| formula | symmetry | case | theory | remark | result |
|---|---|---|---|---|---|
| VMo4 | R-3m | (0001) surface, 4.5 Å film | HSE06 | - | density of states within about 0.2 eV of the Fermi level 1.004 states/eV per atom |
| Ti5Si | Cmmm | (100) slab, 3.9 Å film | r²SCAN+rVV10 | - | density of states within about 0.2 eV of the Fermi level 1.386 states/eV per atom |
| VScB4 | P6/mmm | - | LDA | - | density of states within about 0.2 eV of the Fermi level 0.206 states/eV per atom |
| InPd | P2_13 | (001) slab, 5.2 Å film | r²SCAN+D3(BJ)-ATM | doubtful | density of states within about 0.2 eV of the Fermi level 0.507 states/eV per atom |
| Al6CoGe2 | P-62m | (10-10) slab, 5.7 Å film | SOGGA | - | density of states within about 0.2 eV of the Fermi level 0.448 states/eV per atom |
| Cr3W | Fm-3m | - | r2SCAN | - | density of states within about 0.2 eV of the Fermi level 0.526 states/eV per atom |
| Al5Co4Ir | P4/mmm | (110) slab, 4.1 Å film | HSE06 | - | density of states within about 0.2 eV of the Fermi level 0.475 states/eV per atom |
| Mg4ZnGa | - | (110) film, about 12 Å thick, with Al for the outermost Ga | WC | - | density of states within about 0.2 eV of the Fermi level 0.468 states/eV per atom |
| UVC2 | Pnma | (100) surface, 11.0 Å film | PBEsol | - | density of states within about 0.2 eV of the Fermi level 1.038 states/eV per atom; spin polarisation near the Fermi level 16.02 % |
| Ca2AlSi | - | (010) film, about 11 Å thick (on the ordered crystal's own axes) | HSE06 | - | density of states within about 0.2 eV of the Fermi level 0.306 states/eV per atom |
| molybdenum dioxide | - | film, in (111) orientation,, about 8 Å thick, with Se for the outermost O | r2SCAN | - | density of states within about 0.2 eV of the Fermi level 0.530 states/eV per atom; spin polarisation near the Fermi level 1.09 %; largest spin moment on one atom 1.742 μB |
| Zr4GaSnC2 | P-6m2 | - | HSE12s | - | density of states within about 0.2 eV of the Fermi level 0.274 states/eV per atom |
| Ta3W5 | P4/mmm | - | PBEsol | - | density of states within about 0.2 eV of the Fermi level 0.448 states/eV per atom |
| Ni2PdSc3 | P4/mmm | (110) slab, 4.5 Å film | r²SCAN+rVV10 | - | density of states within about 0.2 eV of the Fermi level 0.744 states/eV per atom |
| NbTi | I4/mmm | (110) slab, 14.7 Å film | PBEsol | - | density of states within about 0.2 eV of the Fermi level 1.563 states/eV per atom |
| Ag2Pd5Zr | I4/mmm | - | PBEsol | - | density of states within about 0.2 eV of the Fermi level 0.329 states/eV per atom; shear modulus (Hill average) 66.05 GPa; Young's modulus (Hill average) 175.6 GPa; elastic constant C11 238.5 GPa; elastic constant C12 127.8 GPa; elastic constant C13 147.0 GPa |
| Al4Ni2Ru3Nb | Amm2 | (010) slab, 6.3 Å film | HSE06 | - | density of states within about 0.2 eV of the Fermi level 0.467 states/eV per atom |
| Y3Te2Se | I4/mmm | - | PBEsol | - | density of states within about 0.2 eV of the Fermi level 0.490 states/eV per atom |
| PtRh | P4/nmm | (001) slab, 7.7 Å film | OFR2 | - | density of states within about 0.2 eV of the Fermi level 1.245 states/eV per atom |
| InIr | C2/m | (100) slab, 12.0 Å film | LDA | - | density of states within about 0.2 eV of the Fermi level 0.646 states/eV per atom |
| WV3 | Cmcm | (001) slab, 8.5 Å film | LDA | doubtful | density of states within about 0.2 eV of the Fermi level 1.351 states/eV per atom |
| CuPd2Hf | I4/mmm | (100) slab, 7.9 Å film | HISS+SOC | - | density of states within about 0.2 eV of the Fermi level 0.536 states/eV per atom |
| LaPt | Fm-3m | - | WC | - | density of states within about 0.2 eV of the Fermi level 0.525 states/eV per atom; mean Fermi velocity 6.978 10⁵ m/s |
| Nb7S12 | C2/m | atomically thin sheet, 2 layers | r²SCAN+D3(BJ) | - | density of states within about 0.2 eV of the Fermi level 0.523 states/eV per atom |
| Ru5Ti4Si | P4/mmm | (110) slab, 8.6 Å film | r2SCAN | doubtful | density of states within about 0.2 eV of the Fermi level 0.546 states/eV per atom |
| BaCu2In | R-3m | - | rev-vdW-DF2 | - | density of states within about 0.2 eV of the Fermi level 0.580 states/eV per atom; mean Fermi velocity 5.235 10⁵ m/s |
| Cu2Ac2O5 | C2/m | - | PBEsol | - | density of states within about 0.2 eV of the Fermi level 0.235 states/eV per atom; shear modulus (Hill average) 49.25 GPa; Young's modulus (Hill average) 129.8 GPa; Poisson's ratio (Hill average) 0.318; longitudinal speed of sound in a polycrystal 4.752 km/s; transverse speed of sound in a polycrystal 2.456 km/s |
| ZnPtTi4 | P4/mmm | (101) slab, 8.9 Å film | WC | - | density of states within about 0.2 eV of the Fermi level 1.040 states/eV per atom |
| Pd2P | Fm-3m | - | BEEF-vdW | - | density of states within about 0.2 eV of the Fermi level 0.680 states/eV per atom; mean Fermi velocity 5.733 10⁵ m/s |
| ZnAuNi2 | Pmmn | (100) slab, 4.2 Å film | LDA | - | density of states within about 0.2 eV of the Fermi level 1.446 states/eV per atom |
| Mo2Pd3 | I4/mmm | (101) surface, 8.1 Å film | PBEsol | - | density of states within about 0.2 eV of the Fermi level 1.044 states/eV per atom |
| CuZr4C2N | R-3m | (11-20) slab, 4.9 Å film | LDA | - | density of states within about 0.2 eV of the Fermi level 0.553 states/eV per atom |